First-principles data

| crystal | space group | system | method | result |
|---|---|---|---|---|
| Ru2Nb3Ta3C4 | P-3m1 | +2% axial strain along [1-100] at fixed cross-section | MACE-MPA-0 (machine-learned potential) | E_strain 6.754 meV atom⁻¹; uniaxial stress (tension positive) 8.142 GPa |
| zincblende aluminum arsenide | - | (001) in-plane biaxial strain of -2% | GFN1-xTB (tight binding) | E_strain 4.603 meV atom⁻¹; mean in-plane stress σ_∥ (positive = tensile) -1.743 GPa |
| ZnCdAsI | R3m | (0001) in-plane biaxial strain of -3% | DFT (PBEsol) | E_strain 19.09 meV atom⁻¹; mean in-plane stress σ_∥ (positive = tensile) -3.400 GPa |
| LiCu2P2 | I4/mmm | +1.2% uniaxial strain along [001] | PET-OMat-S (machine-learned potential) | E_strain 1.056 meV atom⁻¹; uniaxial stress (tension positive) 1.991 GPa |